GaGeTi6 (P-6m2) / r2SCAN / theoretical density: 5.56 g cm⁻³ / signed distance to the hull of all other phases (positive above): 28 meV/atom / cohesive energy (E_coh): 4.74 eV/atom / D(E_F): 0.56 per eV per atom
Mn2NiPtSb2 (I-42d) / r2SCAN / mean atomic volume: 19 A^3/atom
Al3MoRu4 (P4/mmm) / r2SCAN / bulk modulus B: 245 GPa
HgZnO2 (R-3m), temperature: 300 / Boltzmann equation in r2SCAN / orientation-averaged phonon thermal conductivity at room temperature from r²SCAN Boltzmann transport calculations: 7.99 W/m-K / smallest principal value of the lattice thermal conductivity tensor at room temperature from the Boltzmann transport equation with r²SCAN: 6.44 W/m-K / max-to-min anisotropy ratio of the phonon thermal conductivity at room temperature from r²SCAN BTE calculations: 1.72 / r2SCAN BTE mode-averaged phonon linewidth normalized by frequency at room temperature: 3.90 % / wave-like tunneling fraction of the lattice thermal conductivity at room temperature from the Boltzmann transport equation with r2SCAN: 2.61 %
(001)-oriented DySbZr surface (I4/mmm) / r2SCAN / work function: 2.5 eV
Ba24Ge7O40Si (I-4m2) / r2SCANh / theoretical band gap: 4.6 eV
C40 NbSi2 (P6222), (11-21) surface / r2SCAN (remark: on (11−21), with the saddle 0.27 eV below the gas) / r2SCAN E_act for surface dissociation of H2O (gas-phase initial state): 0.00 eV
(21-30)-oriented C14 Be2Fe surface (P6_3/mmc) / r2SCAN / surface energy: 3.0 J/m^2
Hf5Sn2 (Cmcm) / r2SCAN / shear modulus: 44 GPa / Young's modulus of elasticity: 116 GPa
(010)-oriented B4La2Rh5 surface (Fmmm) / PET-MAD, on structures that it relaxed and DFT didn't (remark: on (010), with the saddle 2.13 eV below the gas) / dissociative adsorption barrier of gas-phase N2 (MLIP, on MLIP-relaxed structures): 0.00 eV
CaCdSe2 (P-4m2) / G0W0 with spin-orbit coupling / theoretical band gap: 3.0 eV
Ti3Cu3O (Fd-3m) / r2SCAN / bulk modulus B: 167 GPa
Ho3O6Sc (Ia-3) / HSE06 / heat of formation: -3.7 eV/atom
BaBrSb (P2_1/m) / r2SCAN+rVV10 / heat of formation: -1.8 eV/atom
CuGa3Zr3 (Cmcm) / r2SCAN / mean atomic volume: 18 A^3/atom
(101)-oriented α-MoSi2 surface / r2SCAN / work function: 5.1 eV; vs experiment: MoSi2 (I4/mmm): work function 4.5 eV (approximate mid-value of reported values)
NSc2 (R-3m) / PBEsol / shear modulus: 60 GPa / Young's modulus of elasticity: 152 GPa
Li24RuNb7O32 (R3m) / r2SCAN (remark: the magnetic order is undecided) / largest local moment: 1.48 Bohr magnetons / magnetic polarization J: 0.06 T / min(E_non-FM) − E_FM: 0.0 meV per magnetic atom
BLa2Pt4 (P2_1/m) / PBEsol / heat of formation: -0.9 eV/atom
(131)-oriented GaMn5 surface (Cmmm) / r2SCAN / work function: 4.4 eV
ScMn6Sn4Ge2 (P6/mmm) / r2SCAN / magnetic moment per atom: 0.0 Bohr magnetons per atom
Hg2O4U (P-1), spin-restricted / r2SCAN+rVV10 / theoretical density: 10.09 g cm⁻³ / cohesive energy (E_coh): 4.68 eV/atom
O6VW2 (P4_2/mnm) / r2SCAN / bulk modulus B: 267 GPa
BiOS (I4/mmm), K_{Bi} center / a hydrogen-like model (on r2SCAN+rVV10's band mass) (remark: a hydrogen-like estimate) / defect acceptor level above the VBM (DD-RSH-CAM): 0.00 eV / distance of the deepest charge transition level from the closer band edge, calculated with DD-RSH-CAM: 0.01 eV